First-principles data

monoclinic In5P4Sb (space group No. 8) / N12 (remark: doubtful: the gap is so narrow that the bands may be inverted) / electron band mass 0.04 m₀
orthorhombic VTi2Si2Ge (space group No. 65) / r2SCAN+D3(BJ) / volume 14.0 Å^3/atom
rhombohedral GeSnC3 (space group No. 166) / rVV10 / volume 13.1 Å^3/atom
tetragonal HgMgSi2P4 (space group No. 82) / PET-MAD-S 1.6+D3(BJ) (machine-learned potential) / ΔHf -0.33 eV atom⁻¹
LaO2 (space group Amm2) / HSE06 / computed minimum direct band gap 4.841 eV
NaAcPb2Se2S2 (space group Imm2) / B3PW91 (remark: doubtful: it includes the strain energy of another functional's geometry) / ΔE_mix vs. I4/mmm NaAcPb2S4 and I4/mmm NaAcPb2Se4 7.132 meV atom⁻¹
trigonal TiBaP2S8 (space group No. 147), +4.5% (0001) biaxial strain / vdW-DF-C09 / E_strain 25.30 meV atom⁻¹ / mean in-plane stress (negative in compression) 3.909 GPa
BeCd2O3 (space group Imm2), -2.4% biaxial strain in the (001) plane / HSE06 / volume 12.1 Å^3/atom